{"compound": "HfSi3O8", "space_group": "C2/m", "system": "N substituting for O (site 1 of 3), 6.25% N", "method": "HSE06@PBE", "calculated occupied-unoccupied gap [eV]": 3.377, "total spin magnetic moment of the cell [μ_B]": 1, "largest local spin magnetic moment μ_spin [μ_B]": 0.306}
{"compound": "ordered In0.5Al0.25Ga0.25As0.75Sb0.25", "space_group": "Pm, no. 6", "method": "HSE", "remark": "doubtful: the step to a band edge, which was taken from another method's bands, may not hold here", "calculated occupied-unoccupied gap [eV]": 0.157}
{"compound": "HP3-SiS2", "system": "neutral Si antisite on the S site (Si_S), 24-site supercell", "method": "HSE06@PBE", "calculated occupied-unoccupied gap [eV]": 1.373}
{"compound": "chalcopyrite ZnGeAs2", "space_group": "I-42d", "system": "Se substituting for As, 1 in 16", "method": "GGA-PBEsol", "calculated occupied-unoccupied gap [eV]": 0.000}
{"compound": "LiF", "space_group": "I4/mmm, no. 139", "system": "neutral interstitial H (H_i), biaxial ε∥ = +0.5% on (001), 32 atoms/cell", "method": "PBE0@PBE", "calculated occupied-unoccupied gap [eV]": 4.992, "total spin magnetic moment of the cell [μ_B]": 1, "largest local spin magnetic moment μ_spin [μ_B]": 0.242}
{"compound": "α-quartz GeO2", "space_group": "P3121", "system": "N substituting for O, 1 in 18", "method": "PBE0@PBE", "calculated occupied-unoccupied gap [eV]": 3.965, "total spin magnetic moment of the cell [μ_B]": 1, "largest local spin magnetic moment μ_spin [μ_B]": 0.307}
{"compound": "BiCuSeO", "space_group": "P4/nmm, no. 129", "system": "substitutional Co impurity at the Cu site (Co_Cu), sublattice concentration 1/8", "method": "GGA-PBEsol", "remark": "doubtful: the moment doesn't fit the electron count, so bands are partly filled on this k-mesh", "calculated occupied-unoccupied gap [eV]": 0.000}
{"compound": "BiSb3Te6", "space_group": "Cm, no. 8", "system": "neutral Te monovacancy (V_Te) (site 6 of 6), 30-site supercell", "method": "revPBE+D3", "calculated occupied-unoccupied gap [eV]": 0.183}
{"compound": "ordered Mg0.25Hg0.25Zn0.5Te", "space_group": "P-4m2, no. 115", "system": "substitutional vanadium impurity at the Zn site, sublattice concentration 1/8", "method": "HSEsol", "calculated occupied-unoccupied gap [eV]": 0.635, "total spin magnetic moment of the cell [μ_B]": 3, "largest local spin magnetic moment μ_spin [μ_B]": 2.525}
{"compound": "ordered Ge0.625Si0.375", "space_group": "R3m, no. 160", "system": "neutral Si self-interstitial (Si_i), 32-site supercell", "method": "PW91", "calculated occupied-unoccupied gap [eV]": 0.000}
{"compound": "diamond (C)", "system": "neutral C self-interstitial (C_i), 32-site supercell", "method": "GGA-PBE", "remark": "doubtful", "calculated occupied-unoccupied gap [eV]": 0.984}
{"compound": "InN", "space_group": "F-43m", "system": "neutral Cu interstitial, 32-atom cell", "method": "GGA-PBE", "calculated occupied-unoccupied gap [eV]": 0.000}
{"compound": "orthorhombic Cu3AsS4", "system": "substitutional Co impurity at the Cu site (Co_Cu) (site 1 of 2), sublattice concentration 1/12", "method": "r²SCAN+rVV10", "calculated occupied-unoccupied gap [eV]": 0.000}
{"compound": "Be2Zn3Se2Te3", "space_group": "Cm", "system": "Bi substituting for Te (site 2 of 3), 1 in 9", "method": "PBE0", "calculated occupied-unoccupied gap [eV]": 0.000}
{"compound": "WSeS", "space_group": "P-6m2", "system": "neutral W vacancy (next to 3 S and 3 Se), 36-atom cell", "method": "PBE+D3(BJ)", "calculated occupied-unoccupied gap [eV]": 0.000}
{"compound": "Ga4PN3", "space_group": "P-43m, no. 215", "system": "substitutional C impurity at the N site (C_N), sublattice concentration 1/12", "method": "DFT-LDA", "calculated occupied-unoccupied gap [eV]": 0.000}
{"compound": "BiSb3Se2Te4", "space_group": "P1", "system": "neutral Bi-on-Sb antisite (site 2 of 3), 30-atom cell", "method": "HSE06@PBE", "remark": "doubtful: the k-points may have missed a band edge, or a crossing of bands", "calculated occupied-unoccupied gap [eV]": 0.097}
{"compound": "MgGeN2", "space_group": "P3m1, no. 156", "system": "(0001) biaxial strain ε∥ = +2%, ordered-cell indexing", "method": "GGA-PBEsol", "calculated occupied-unoccupied gap [eV]": 0.000}
{"compound": "MnSe2O6", "space_group": "P2_1/c, no. 14", "system": "substitutional Sb impurity at the Se site (Sb_Se), doped with 25% antimony", "method": "GGA-PBEsol", "calculated occupied-unoccupied gap [eV]": 0.433}
{"compound": "Cd2PI", "space_group": "R3m, no. 160", "system": "substitutional Si impurity at the P site (Si_P), sublattice concentration 1/7", "method": "HSEsol", "remark": "doubtful: the step to a band edge, which was taken from another method's bands, may not hold here", "calculated occupied-unoccupied gap [eV]": 0.000}
{"compound": "rock-salt PbSe", "space_group": "Fm-3m", "method": "GGA-PBEsol", "calculated occupied-unoccupied gap [eV]": 0.172}
{"compound": "In2GaAs2Sb", "space_group": "P3m1", "method": "r²SCAN", "calculated occupied-unoccupied gap [eV]": 0.016}
{"compound": "zinc-blende InAs", "system": "substitutional P impurity at the As site (P_As), sublattice concentration 1/16", "method": "DFT-LDA", "calculated occupied-unoccupied gap [eV]": 0.000}
{"compound": "Cd3S2Se", "space_group": "P3m1, no. 156", "system": "substitutional Cl impurity at the Se site (Cl_Se) (site 2 of 2), doped with 25% chlorine", "method": "revPBE+D3(BJ)", "calculated occupied-unoccupied gap [eV]": 0.000}
{"compound": "HfTe5", "system": "substitutional S impurity at the Te site (S_Te) (next to 2 Hf and 1 Te) in a sheet, doped with 3.33% sulfur", "method": "HSE", "remark": "doubtful: the k-points may have missed a band edge, or a crossing of bands", "calculated occupied-unoccupied gap [eV]": 0.158}
{"compound": "orthorhombic Ca2Sn", "system": "substitutional Ag impurity at the Ca site (Ag_Ca) (4-fold site), sublattice concentration 1/16", "method": "GGA-PBEsol", "calculated occupied-unoccupied gap [eV]": 0.000}
{"compound": "Li4H3O3Br", "space_group": "P2_1/m, no. 11", "system": "substitutional Co impurity at the Li site (Co_Li) (site 1 of 3), doped with 12.5% cobalt", "method": "PBE0", "calculated occupied-unoccupied gap [eV]": 2.728, "total spin magnetic moment of the cell [μ_B]": 2, "largest local spin magnetic moment μ_spin [μ_B]": 1.865}
{"compound": "ordered Ga0.5Al0.5P0.5Sb0.5", "space_group": "R3m, no. 160", "system": "neutral P monovacancy (V_P), 28-site supercell", "method": "GGA-PBE", "calculated occupied-unoccupied gap [eV]": 0.000}
{"compound": "HfSiSe", "space_group": "Pmmn", "system": "neutral Se vacancy, under -1% of biaxial strain in the (100) plane, 24-atom cell", "method": "GGA-PBEsol", "calculated occupied-unoccupied gap [eV]": 0.000}
{"compound": "2H-MoSe2", "space_group": "P6_3/mmc, no. 194", "system": "neutral Mo antisite on the Se site (Mo_Se), 24-site supercell", "method": "DFT-LDA", "calculated occupied-unoccupied gap [eV]": 0.000}
{"compound": "ordered GaTe0.25Se0.75", "space_group": "P3m1, no. 156", "system": "neutral interstitial H (H_i), 32-site supercell", "method": "PBE+D4", "calculated occupied-unoccupied gap [eV]": 0.000}
{"compound": "ordered Cd0.5Hg0.5Te", "space_group": "R3m, no. 160", "system": "substitutional Ga impurity at the Hg site (Ga_Hg), sublattice concentration 1/7", "method": "GGA-PBE", "calculated occupied-unoccupied gap [eV]": 0.000}